Calculated properties

## surface reaction Al(CH3)3Cl* + Ir(CO)3* ⟶ Ir(CH3)(CO)3* + Al(CH3)2Cl* on the Al/Ir-terminated IrAl(110) slab
r²SCAN+rVV10//rev-vdW-DF2 results
remark: the same calculation in rev-vdW-DF2 missed its lab check; only an estimate, as no saddle converged
ΔE‡ from the separately adsorbed reactants: 0.94 eV

## amorphous InGaZnO4 of low density (5.53 g/cm³), O atom (bonded to 3 In and 1 Zn; 3.12 Å from the defect) at interstitial H (charge -1; as a hydroxyl; nearest metals In at 2.5 Å, Ga at 2.6 Å, In at 2.8 Å, In at 2.8 Å and Zn at 2.9 Å)
HSE06 on r²SCAN geometries results
remark: such values missed their lab check; a learned potential made the glass; it may ionize in a larger cell; metals trap two of the electrons, and in HSE06 such forms are almost never as stable as charge +1
¹⁷O C_Q: 2.69 MHz

## wurtzite AlN with Mg on 8.33% of the cation sites and Ge on 8.33% of the cation sites, stress-free, one quasi-random Al40Mg4Ge4N48 cell, single domain
DFT-LDA results
remark: not checked against measurements
piezoelectric modulus e33: 1.60 C/m²
piezoelectric modulus e31: -0.64 C/m²
piezoelectric modulus e15: -0.37 C/m²
effective piezoelectric stress coefficient e31,f of a clamped film: -1.14 C/m²

## gas-phase abstraction Ir(MeCp)(chd) + O → Ir(cyclo[C(CH2)CHCHCHCH])(chd) + OH, chd: 1,3-cyclohexadiene
transition-state theory with Eckart tunneling on ωB97M-V//ωB97X-D3(BJ) results
remark: not checked against measurements; a lower saddle may exist
log10 of the high-pressure-limit rate constant (cm³ molecule⁻¹ s⁻¹) at 100 °C: -13.5
log10 of the high-pressure-limit rate constant (cm³ molecule⁻¹ s⁻¹) at 200 °C: -13.2
log10 of the high-pressure-limit rate constant (cm³ molecule⁻¹ s⁻¹) at 300 °C: -13.1
log10 of the high-pressure-limit rate constant (cm³ molecule⁻¹ s⁻¹) at 400 °C: -12.9

## sulfur-doped GaAs (F-43m) with a dopant concentration of 8.1×10²⁰ atoms/cm³ (3.7% of the arsenic replaced), periodic array of neutral dopants, at the undoped r2SCAN lattice, no spin-orbit coupling
r²SCAN results
remark: not checked against measurements; the sampled k-points may miss some valleys
Fermi level relative to the conduction band minimum of the undoped host at the same electron concentration with a jellium background: 0.776 eV

## orthorhombic Ta3N5, ruthenium substitutional on tantalum (RuTa), on the 8f site with 6 N neighbours at a mean 2.09 Å
G0W0@r²SCAN + r²SCAN relaxation energies results
remark: less sure for a partly filled d or f shell; a charge may not be stable; not converged with the cell's size; not checked against measurements
(2-/3-) level relative to the valence band maximum: 2.09 eV

## amorphous In-Ga-Zn oxide (In:Ga:Zn = 4:2:3), In atom (neighbours O at 2.15, 2.17, 2.27, 2.28 and 2.31 Å; H at 1.80 Å; nearest metal In at 3.04 Å; 1.8 Å from the defect) at interstitial H (charge -1; as H on metal; nearest metals In at 1.8 Å, Zn at 2.3 Å, In at 2.8 Å, Zn at 3.0 Å and Zn at 3.1 Å)
HSE06 on r²SCAN geometries results
remark: such values missed their lab check, which had only other elements; a learned potential made the glass; usually not the lowest form at this charge; the sign means little, as η is near 1
¹¹⁵In nuclear quadrupole coupling constant (C_Q): 242 MHz
asymmetry parameter of the nuclear quadrupole interaction: 0.91

## one Bi atom on free-standing graphene with a single C vacancy whose 3 rim atoms are replaced by N
RPBE on r²SCAN+rVV10 geometries results
remark: the same calculation in r2SCAN+rVV10 missed its lab check
depth of the deepest binding site below the free-atom energy (positive if bound): 1.32 eV
E_TS (through-sheet penetration, free atom = 0): 3.95 eV
energy change from an adatom on the pristine sheet to the most stable site: -1.44 eV
ΔE_TS for passing through the sheet (ref. adatom on pristine sheet): 3.84 eV

## electron-induced heterolytic cleavage LaI2(OH) → LaI(OH)⁺ + I⁻ in the gas phase
r²SCAN-D4//ωB97X-D3(BJ) results
remark: not checked against measurements
thermochemical onset at 0 K: 6.35 eV

## orthorhombic Ni2Si [Pnma, no. 62], (111) surface, outer planes as cut: Si/Si/Ni2/Si at depths of 0.0/0.2/0.4/0.6 Å, axes: 5.0 × 3.7 × 7.0 Å
optB88-vdW//rev-vdW-DF2 results
remark: not checked against measurements
surface energy σ (at mid-range chemical potentials): 2.0 J/m2

## cubic Y2O3 [Ia-3], Si on Y's site, in its lowest form at each charge
HSE results
remark: not checked against measurements
relaxation volume ΔV_rel of the +1 charge state, Fermi energy at the valence band edge: -11.9 Å³
relaxation volume ΔV_rel of the +1 charge state, Fermi energy at the conduction band edge: -7.3 Å³
lower bound over defect orientations of the formation energy change per unit tensile biaxial strain in the (001) plane, charge +1, Fermi level at VBM: 72 meV/%
maximum dE_f/dε over defect orientations for biaxial tensile strain in the (001) plane, q = +1, E_F at the VBM: 135 meV/%
strain derivative of the defect formation energy for uniaxial stress along [110] (tensile strain positive), charge state +1, E_F at the VBM, minimum over defect orientations: 3 meV/%
upper limit over orientations of the formation energy vs. tensile strain slope, uniaxial stress along [110], charge +1, Fermi energy at the valence band edge: 54 meV/%

## gas-phase reaction AlF3(CO) → AlF3 + CO
PBE0-D3(BJ) results
Al-C bond distance to the departing ligand in the reactant complex: 2.190 angstrom
total bond order to the leaving ligand (Wiberg-Mayer analysis): 0.43
k_rel (relaxed force constant) of the bond undergoing dissociation: 68 N/m
Bader charge of the leaving ligand in the reactant: 0.03 e
ΔE_elec for dissociation into unrelaxed fragments: 80 kJ mol⁻¹

## loss of chlorine from SiCl2N(C(CH3)(NCH3))(CH3)* to form SiClN(C(CH3)(NCH3))(CH3)* and Cl* on the Si-terminated (111) facet of NiSi2
rev-vdW-DF2 results
remark: not checked against measurements
ΔE_rxn (species adsorbed separately): -0.24 eV

## gaseous IrOBr, name: bromooxoiridium
PBE0-D3(BJ)//ωB97X-D3(BJ) results
E(triplet) − E(singlet): 0.17 eV

## gas-phase reaction WF6 + Si(NH2)(OSiH3)3 → W(NHSi(OSiH3)3)F5 + HF, second reactant: a molecular model of an amino group on oxide; surface modeled: silicon oxynitride
transition-state theory with Eckart tunneling on r²SCAN-D4//ωB97X-D3(BJ) results
remark: not checked against measurements
log10 of the high-pressure-limit rate constant (cm³ molecule⁻¹ s⁻¹) at 100 °C: -28.5
log10 of the high-pressure-limit rate constant (cm³ molecule⁻¹ s⁻¹) at 200 °C: -25.9
log10 of the high-pressure-limit rate constant (cm³ molecule⁻¹ s⁻¹) at 300 °C: -24.3
log10 of the high-pressure-limit rate constant (cm³ molecule⁻¹ s⁻¹) at 400 °C: -23.1

## gas-phase dissociation OMCTS⁺ → C8H23O4Si4⁺ (SMILES [CH2][Si]1(C)O[Si](C)(C)O[Si](C)(C)O[Si](C)(C)O1) (rearranged) + H, parent molecule: octamethylcyclotetrasiloxane
ωB97M-V//ωB97X-D3(BJ) results
remark: not checked against measurements
energy change on dissociation at 0 K: 0.57 eV